a-MoO3 with 4.1 OH/nm² (Mo native oxide model), reaction Ru(EtCp)2 → C14H17Ru* + H* (by C-H scission; Ru(EtCp)2 = bis(ethylcyclopentadienyl)ruthenium) at a full inhibitor layer of pyridine (bound by pyridine → C5H4N* + H*; 2.0 per nm²), in-plane cell area 1.46 nm², pressure of the gas 10 Pa | transition-state theory on optB88-vdW//r2SCAN+rVV10 (remark: not checked against measurements; a higher saddle may lie on the way; a structure isn't fully relaxed; from a constrained structure, not a true saddle; its electronic state is in doubt; one patch of a glass that a learned potential made; the product can fall back, so it assumes a further step that takes 1 s; with estimated vibrations) | log10 of the net rate per site in s⁻¹, ignoring competing reactions (150 °C): -30.7 | log10 of the net rate per site in s⁻¹, ignoring competing reactions (250 °C): -25.5 | log10 of the net rate per site in s⁻¹, ignoring competing reactions (350 °C): -23.6
amorphous Si3N4 with 4.3 NH2 and 4.3 NH per nm², carrying the product of N-H* + MoCp2H2 → N-MoH2(C5H5)* + CpH, reaction MoH2(C5H5)* + H2 → MoH3(C5H5)* + H* (with that H on an atom that held the fragment), in-plane cell area 1.16 nm², pressure of the gas 10 Pa | transition-state theory on optB88-vdW//r2SCAN+rVV10 (remark: not checked against measurements; its edge-sharing tetrahedra may be unusually reactive; one patch of a glass that a learned potential made; the slab has a lower form) | log10 of the reverse rate constant in s⁻¹ (250 °C): 8.0
clean W(110), reaction [C4H9S]* + Hf(OtBu)4 → OtBu* + [C4H9S]Hf(OtBu)3 (Hf(OtBu)4 = tetrakis(tert-butoxo)hafnium) at a full inhibitor layer of butanethiol (bound by BuSH → C4H9S* + ½ H2; 6.1 per nm²), less one molecule per cell,, in-plane cell area 1.48 nm², pressure of the gas 10 Pa | transition-state theory on rev-vdW-DF2//r2SCAN+rVV10 (remark: not checked against measurements; from a constrained structure, not a true saddle; the final products' energy is unknown; the reference layer relaxed to a lower form; with estimated vibrations) | log10 of the net rate per site in s⁻¹, ignoring competing reactions (150 °C): -103.7 | log10 of the net rate per site in s⁻¹, ignoring competing reactions (250 °C): -85.3 | log10 of the net rate per site in s⁻¹, ignoring competing reactions (350 °C): -72.7
bare Co(0001), reaction C2H5O* + H2O → EtOH + OH* at a full inhibitor layer of ethanol (bound by EtOH → C2H5O* + ½ H2; 5.4 per nm²), 1.47 nm² cell | rev-vdW-DF2//r2SCAN+rVV10 (remark: r2SCAN+rVV10 missed its lab check on layers' densities and losses; includes a rearrangement of the surface; the top comes before the co-reactant splits) | activation barrier (from the adsorbed state): 0.18 eV
bare Mo(110), reaction Mo(CO)6 → Mo(CO)5* + CO* at a full inhibitor layer of butanethiol (bound by BuSH → C4H9S* + ½ H2; 5.9 per nm²), 1.54 nm² cell, gas at 10 Pa | transition-state theory on optB88-vdW//r2SCAN+rVV10 (remark: not checked against measurements; a higher saddle may lie on the way; from a constrained structure, not a true saddle; the inhibitors move aside, over an unknown barrier; the top is only an upper limit; the top may be a constrained point on the way into the layer; with estimated vibrations) | Arrhenius activation energy of the reaction from the adsorbed state (250 °C): 2.36 eV | log10 of the rate constant of the reaction from the adsorbed state in s⁻¹ (250 °C): -12.4 | log10 of the reaction probability per collision (250 °C): -25.1
half-monolayer Cl adsorbed in the fourfold hollows of Cu(100) (c(2×2) overlayer), Mo(CO)6 adsorbed, lateral cell area: 1.01 nm² | transition-state theory on r2SCAN+rVV10 (remark: not checked against measurements) | log10 of the rate constant of molecular desorption in s⁻¹ (150 °C): 12.9
bare TiN(100), reaction Hf(MeCp)2Me2 → Hf(MeCp)Me2* + MeCp* (Hf(MeCp)2Me2 = dimethylbis(methylcyclopentadienyl)hafnium), 1.78 nm² cell | r2SCAN+rVV10 (remark: not checked against measurements) | reaction energy (from the separated reactants to the adsorbed products): -0.93 eV
OH-terminated a-HfO2 (6.7 groups/nm²) following O–H* + Mo[NC(CH3)3]2[N(CH3)2]2(g) → O–Mo[NC(CH3)3]2[N(CH3)2]* + HN(CH3)2(g), reaction Mo(NtBu)2(NMe2)* + H2 → MoH(NtBu)(NHtBu)(NMe2)*, lateral cell area: 2.39 nm² | r2SCAN+rVV10 (remark: one patch of a glass that a learned potential made; other bonds change too; the reference surface relaxed to a lower form) | H-N distance at the transition state (a bond that the reaction forms): 1.32 Å | Mo-H distance at the transition state (a bond that the reaction forms): 1.84 Å | H-H distance at the transition state (a bond that the reaction breaks): 1.10 Å | lower bound on the transition state's imaginary frequency: 1158 cm-1